O adatom on the mixed Co/Si-terminated CoSi(100) surface, O coverage 5.1 atoms/nm² (4 per cell), most weakly bound adatom at its most stable site, the rest staying adsorbed by rev-vdW-DF2 => O vibrational frequency (lowest of three modes, frozen lattice) 232 cm⁻¹, vibrational wavenumber of O in the frozen host (intermediate mode of three) 470 cm⁻¹, O vib. freq. (fixed host, max. of 3 modes) 668 cm⁻¹
O_i in a-In-Ga-Zn-O (In:Ga:Zn = 3:1:2), charge -2, as an oxide ion, with O bonded to Zn at 1.93 Å, Ga at 1.98 Å, In at 2.08 Å by r2SCAN meta-GGA (remark: a learned potential made the glass) => highest harmonic wavenumber of the defect with the host atoms frozen 592 cm⁻¹, Bader charge of that O -1.29 e
hydroxylated m-HfO2(-111) with 2.3 terminal and 2.3 bridging OH groups per nm², reaction O-H* + Sb(NMe2)3 → O-Sb(NMe2)2* + HNMe2 (first ligand exchange), surface supercell of 1.31 nm² by r2SCAN+rVV10 => d(H–N) at the TS (bond formed) 1.26 angstrom, d(Sb–O) at the TS (bond formed) 2.79 angstrom, TS bond length of the O–H bond that is cleaved 1.23 angstrom, TS bond length of the Sb–N bond that is cleaved 2.16 angstrom, lower bound on the TS imaginary frequency 790 cm⁻¹
AlN:Mg,Zr (16.7 and 16.7 cat%, respectively), layered hexagonal structure with the layers fixed flat, in-plane cell vectors of the wurtzite phase's (0001) plane scaled by +3% biaxial strain, one special quasi-random Al32Mg8Zr8N48 cell by r2SCAN meta-GGA (remark: not checked against measurements) => energy relative to the wurtzite film 99.0 meV per formula unit